[DFT-r2SCAN] amorphous In-Ga-Zn oxide (In:Ga:Zn = 10:1:1), In atom (neighbours O at 2.12, 2.12, 2.14, 2.18 and 2.53 Å; H at 2.23 Å; nearest metal In at 3.37 Å; 2.23 Å from the defect) at interstitial H (charge 0; as H on metal; nearest metals Zn at 1.7 Å, In at 2.2 Å, In at 2.8 Å, In at 3.0 Å and Ga at 3.2 Å) (remark: a learned potential made the glass; the structure isn't a minimum in HSE06; this method's Ga and In couplings were 30 to 70% too small in two measured radicals; the isotropic part lacks core polarization; this form is never the stable one in HSE06): ¹¹⁵In isotropic hyperfine coupling constant = -95.0 MHz, weakest principal hyperfine coupling to the indium-115 nucleus = -82.0 MHz, principal value of A(¹¹⁵In) with the second-largest magnitude = -100 MHz, largest-magnitude principal value of the ¹¹⁵In hyperfine tensor = -102 MHz
[transition-state theory on rev-vdW-DF2//r2SCAN+rVV10] a-SiO₂ with an OH site density of 4.1 sites/nm², reaction [C11H19O2]* + Ru(tmm)(CO)3 → [C11H19O2]Ru(tmm)(CO)2* + CO (Ru(tmm)(CO)3 = tricarbonyl(trimethylenemethane)ruthenium) at a full inhibitor layer of 2,2,6,6-tetramethyl-3,5-heptanedione (enol) (bound by Hthd + OH* → C11H19O2* + H2O; 1.4 per nm²), less one molecule per cell,, 10 Pa gas pressure, 1.45 nm² cell (remark: not checked against measurements; from a constrained structure, not a true saddle; one patch of a glass that a learned potential made; the slab has a lower form; with estimated vibrations): common logarithm of the forward reaction rate coefficient (per second, from the adsorbed state) at 250 °C = -28.2
[DFT (LDA)] wurtzite AlN with Y on 33.3% of the cation sites, (0001) film at 0% biaxial strain, one quasi-random Al32Y16N48 cell (remark: not checked against measurements): static relative permittivity εr normal to c at constant strain = 10.71, static relative permittivity εr along c at constant strain = 14.22
[one-shot HSE06 on r2SCAN+rVV10 orbitals and geometries] unsupported 7-cation-layer (110) slab cleaved from ferroelectric o-ZrO₂ (Pca21), polar axis ∥ c, adsorbate-free (remark: not checked against measurements): surface energy σ (mean of both faces) = 1.61 J/m^2, energy above the bulk monoclinic (P21/c) polymorph = 596.3 meV per cation, total energy of the corresponding bulk phase relative to the bulk m-phase (P21/c) = 62.4 meV per cation
[DFT (LDA)] antipolar Pbca-Hf₀.₅Zr₀.₅O₂ with 3.12% of the host cations replaced by magnesium and 1.56% of the oxygen sites left vacant to compensate, Zr₁₆Hf₁₅MgO₆₃ SQS supercell, one configuration, matched to the polar phase's (001) plane at -2% biaxial strain, own lowest-energy orientation (remark: not checked against measurements): short lattice constant of the pseudocubic cell = 4.896 angstrom, intermediate-length cell edge in the pseudocubic setting = 5.084 angstrom, largest of the three pseudocubic cell lengths = 5.198 angstrom
[PBEsol ΔSCF on HSE06 geometries] amorphous HfO2 on amorphous Al2O3, Hf atom (bonded to 6 O at 1.93 to 2.79 Å; 2.5 Å from the defect's centre; 1.1 Å into the amorphous HfO2 from the interface) at an O vacancy (charge +2; 1.0 Å into the amorphous Al2O3 from the interface) in a stack (remark: atoms' shifts narrowly missed their lab check; one small model of the interface; includes a wider rearrangement of the stack; the frozen core made Hf's shifts 21% too large in test molecules): Hf 4f BE shift (reference: mean peak position inside the amorphous HfO₂, defect absent) = 0.39 eV, Hf 4f core-level shift in the initial-state approximation, relative to the average for atoms inside the amorphous HfO₂ in the absence of the defect = 0.22 eV, Hf 4f binding energy shift arising from final-state effects, relative to the average line inside the amorphous HfO₂ in the absence of the defect = 0.17 eV
[LC-ωPBE-D3(BJ)/SMD//B3LYP-D4 with no outer waters] [Fe(H₂O)₆]³⁺(aq) + C₄H₄O₆²⁻(aq) ⇌ [Fe(C₄H₄O₆)(H₂O)₄]⁺(aq) + 2 H₂O, ligand, in any protonation state: L-tartrate (remark: the same calculation in ωB97M-V/SMD missed its lab check; the method's mean absolute error on like measurements is 8.8 log units): binding constant expressed as log10 K at 25 °C = 24.2
[CCSD(T)//PBE0-D3(BJ)] gas-phase reaction P(SiH3)3 → P(SiH3)2 + SiH3: bond strength as the dissociation enthalpy at T = 298 K = 306.5 kJ/mol